DFT results

At the PBEsol level, the band of the Si-O stretch of OH bonded to Si (mixed with the motion of the slab's own bonds; 2 modes per cell) at the reacting site before the step O-HfCl3* + tBuOH → O-HfCl2(OtBu)* + HCl (earlier: HfCl4 binds at O-H and loses Cl as HCl) on α-cristobalite SiO2(101) surface with 4.9 single silanol groups per nm² (cell area 1.6 nm²) (remark: not checked against measurements; rough, from few k-points) shows an IR intensity per cell summed over both in-plane directions of 160 km/mol.